monoclinic HgPb₄Te₅ (space group C2/m, #12); GFN1-xTB (tight binding) (remark: without LO-TO splitting); highest phonon wavenumber at q = 0 (without LO–TO splitting): 156 cm⁻¹
Co5PdMn2 (space group R3m); SevenNet-l3i5 (machine-learned potential) (remark: without LO-TO splitting); highest phonon wavenumber at q = 0 (without LO–TO splitting): 525 cm⁻¹
Ga2Si2O7 (space group C2/m); SevenNet-l3i5 (machine-learned potential) (remark: without LO-TO splitting); highest phonon wavenumber at q = 0 (without LO–TO splitting): 1192 cm⁻¹
tetragonal Hg₄CdSe₂Te₃ (space group I4̄m2, #119); Stillinger-Weber (force field) (remark: without LO-TO splitting); highest phonon wavenumber at q = 0 (without LO–TO splitting): 204 cm⁻¹